{"compound": "a-In–Ga–Zn–O with cation ratio In:Ga:Zn = 4:1:1", "system": "In atom (bonded to 6 O; to 5 O without the defect; 2.84 Å from the defect) at an O vacancy holding one H (charge -1; as H on metal; the missing O was bonded to 4 In; nearest metals In at 1.8 Å, In at 2.0 Å, In at 2.6 Å, In at 2.8 Å and In at 3.4 Å)", "method": "HSE06 on r2SCAN geometries", "remark": "such values missed their lab check, which had only other elements; a learned potential made the glass; it may ionize in a larger cell; metals trap two of the electrons, and in HSE06 such forms are almost never as stable as charge +1", "¹¹⁵In quadrupolar coupling constant C_Q [MHz]": 314}
{"compound": "the reaction Cu(acac)2* → Cu(acac)* + acac* on Al-terminated θ-CuAl2(001)", "system": "acac: acetylacetonate", "method": "harmonic transition-state theory on rev-vdW-DF2", "remark": "this method missed its lab check on barriers; the saddle has no imaginary mode on a rigid slab; the surface itself rearranges; it probably has a faster way to split", "common logarithm of the reaction probability per molecule striking the surface from the gas at 300 °C": 0.0}